At the SCAN level, NaNbTe2 (space group P-6m2) shows a hole effective mass (harmonic mean over directions) of 0.523 m₀.

At the PBEsol level, hexagonal Mg4IrCuGe2 (space group P-6m2) shows a DOS near EF (about ±0.2 eV) of 0.271 states/eV per atom, a GH of 49.47 GPa, a modulus of elasticity (Hill average) of 124.7 GPa, a single-crystal elastic constant C11 of 183.7 GPa, a single-crystal elastic constant C12 of 96.61 GPa and a single-crystal elastic constant C13 of 28.82 GPa.

According to rVV10, rhombohedral GeSb2Te4 (space group R3m) (+3% [11-20] uniaxial strain) has a calculated Eg^dir of 0.249 eV.

According to SevenNet-l3i5 (machine-learned potential), tetragonal CoRh2Ni (space group I-4m2) has a V/N of 12.7 Å³ per atom.